First-principles data

1. amorphous InGaZnO4, Ga atom (bonded to 4 O; 2.38 Å from the defect) at interstitial H (charge -1; as a hydroxyl; nearest metals Zn at 2.2 Å, Ga at 2.4 Å, Ga at 2.6 Å, In at 2.7 Å and Ga at 3.1 Å): LAK on r2SCAN geometries (remark: such values missed their lab check; a learned potential made the glass; the structure isn't a minimum in HSE06; metals trap two of the electrons, and in HSE06 such forms are almost never as stable as charge +1; includes a lasting rearrangement of the glass; the sign means little, as η is near 1) quadrupole coupling C_Q of ⁷¹Ga -10.4 MHz
2. amorphous Ga2O3, Ga atom (bonded to 4 O; 2.86 Å from the defect) at an O vacancy holding one H (charge -1; as H on metal; the missing O was bonded to 3 Ga; nearest metals Ga at 1.7 Å, Ga at 1.9 Å, Ga at 2.2 Å, Ga at 2.7 Å and Ga at 3.2 Å): LAK on r2SCAN geometries (remark: such values missed their lab check; a learned potential made the glass; metals trap two of the electrons, and in HSE06 such forms are almost never as stable as charge +1) quadrupole coupling C_Q of ⁷¹Ga 27.0 MHz
3. amorphous phase of In-Ga-Zn-O with 2:1:1 cation stoichiometry, Ga atom (bonded to 4 O; 2.52 Å from the defect) at an O vacancy holding one H (charge +1; as H on metal; the missing O was bonded to 2 In, 1 Ga and 1 Zn; nearest metals In at 2.1 Å, Zn at 2.2 Å, In at 2.2 Å, Ga at 2.5 Å and Zn at 3.0 Å): r²SCAN (remark: such values missed their lab check; a learned potential made the glass) quadrupole coupling C_Q of ⁷¹Ga 19.3 MHz, field-gradient asymmetry η 0.51
4. amorphous phase of In-Ga-Zn-O with 1:1:2 cation stoichiometry, Ga atom (bonded to 4 O; 3.69 Å from the defect) at interstitial H (charge +1; as a hydroxyl; nearest metals Zn at 2.3 Å, Zn at 2.6 Å, Zn at 2.6 Å, In at 2.7 Å and In at 2.8 Å): r²SCAN (remark: such values missed their lab check; a learned potential made the glass) quadrupole coupling C_Q of ⁷¹Ga 13.3 MHz, field-gradient asymmetry η 0.52